Within rev-vdW-DF2, the surface reaction NH₃(ads) + O(ads) → NH₂(ads) + OH(ads) on Mo(110) bearing 10.7 preadsorbed O per nm² (cell cross-section 1.12 nm^2) (remark: this method missed its lab check on clean surfaces' barriers; the layer has a lower arrangement that the search missed; the layer rearranges into a higher form than its reference, and a lower one may exist) is found to have a barrier height from the separately adsorbed reactants of 1.29 eV, an Ea,rev (from separately adsorbed products) of 1.07 eV and a transition-state energy relative to that on the clean surface, both referenced to the gas phase of 0.56 eV.
the step in which adsorbed IrF₂ and adsorbed H react to give adsorbed IrF and adsorbed HF on Ir(211) was studied in r2SCAN+rVV10//rev-vdW-DF2 (remark: the same calculation in rev-vdW-DF2 missed its lab check), where its barrier height from the separately adsorbed reactants equals 0.89 eV.
Within RPBE//rev-vdW-DF2, the reaction Ru(cymene)(chd)* + O* → Ru(cyclo[C(CH(CH2)(CH3))CHCHC(CH3)CHCH])(chd)* + OH* on Ru(10-15) precovered with 5.9 O per nm² (1.69 nm² cell, chd: 1,3-cyclohexadiene, cymene: p-cymene) (remark: the layer rearranges into a higher form than its reference, and a lower one may exist; an adsorbed state may be short-lived; it may split as it lands; the search may have missed a lower arrangement of the layer) is found to have a barrier height from the separately adsorbed reactants of 1.67 eV.
Within RPBE//rev-vdW-DF2, the step in which adsorbed N₂H₄ and adsorbed F react to give adsorbed NH₂NH and adsorbed HF on W(110) (remark: a lower minimum lies just before the saddle) is found to have a barrier height from the separately adsorbed reactants of 0.68 eV.
Within r2SCAN+rVV10//rev-vdW-DF2, Me-amd* + HCOOH* → HMe-amd* + HCOO* on the Cu(111) surface (HMe-amd: N,N'-dimethylacetamidine, Me-amd: N,N'-dimethylacetamidinate) (remark: the same calculation in rev-vdW-DF2 missed its lab check; the top lies below the separated reactants or products) is found to have a barrier height from the separately adsorbed reactants of -0.02 eV.
Within optB88-vdW//rev-vdW-DF2, the reaction Ni(EtCp)2* + H* → Ni(EtCp)* + EtCpH* on Si-terminated NiSi2(111) (EtCpH: 1-ethylcyclopentadiene) (remark: the same calculation in rev-vdW-DF2 missed its lab check; the path may rise further; only an estimate, as no saddle converged) is found to have a barrier height from the separately adsorbed reactants of 1.10 eV.
NiCl₂* + SiCl₃* → NiCl* + SiCl₄* on NiSi(111) (Ni/Si termination) was studied in optB88-vdW//rev-vdW-DF2 (remark: the same calculation in rev-vdW-DF2 missed its lab check; a lower minimum lies just before the saddle; further bonds break past the saddle; the top lies below the separated reactants or products), where its barrier height from the separately adsorbed reactants equals 0.40 eV.
the reaction Al(CH3CH(CH2)CH3)3* + ScCp2Cl* → Al(CH3CH(CH2)CH3)3Cl* + ScCp2* on Al/Sc-terminated Al3Sc(111) was studied in optB88-vdW//rev-vdW-DF2 (remark: the same calculation in rev-vdW-DF2 missed its lab check; the path may rise further; only an estimate, as no saddle converged), where its barrier height from the separately adsorbed reactants equals 0.52 eV.
Within optB88-vdW//rev-vdW-DF2, the reaction Al(CH3)2* + TiF4* → Al(CH3)2F* + TiF3* on Al-terminated Al3Ti(110) (remark: the same calculation in rev-vdW-DF2 missed its lab check; the saddle has no imaginary mode on a rigid slab) is found to have a barrier height from the separately adsorbed reactants of 0.63 eV.
the reaction TiCl* + H* → Ti* + HCl* on Al-terminated γ-TiAl(110) was studied in RPBE//rev-vdW-DF2 (remark: the top lies below the separated reactants or products), where its barrier height from the separately adsorbed reactants equals 2.37 eV.
Within rev-vdW-DF2, the step in which adsorbed RhH(CO)₄ and adsorbed O react to give adsorbed RhH(CO)₃ and adsorbed CO₂ on Rh(111) (remark: this method missed its lab check; a bond is so stretched that an adsorbate may be little more than its pieces; the barrier may be far too high, as the path may not begin at the reactant's lowest pose; only an estimate, as no saddle converged) is found to have a barrier height from the separately adsorbed reactants of 1.36 eV.
Within rev-vdW-DF2, the reaction Ta(CH₃O)* + H* → Ta* + CH₃OH* on Si-terminated TaSi₂(10-12) (remark: this method missed its lab check; the saddle is only one stage's, and another may be higher; DFT didn't follow the whole path) is found to have a barrier height from the separately adsorbed reactants of 2.30 eV.